Computed values

formula & symmetry & system & functional & result \\
\hline
MgGeO3 & Cmcm, no. 63 & on the lattice of MgSiO3 & HSE06 & mean nearest-neighbor separation 1.871 angstrom; average distance from the Ge site to its 6 nearest neighbors 1.848 angstrom \\
TaNb2S2Se4 & P3m1, no. 156 & on the lattice of TaPt2S2Se4 & r2SCAN+rVV10 & mean nearest-neighbor separation 2.563 angstrom; average distance from the Nb site to its 6 nearest neighbors 2.587 angstrom \\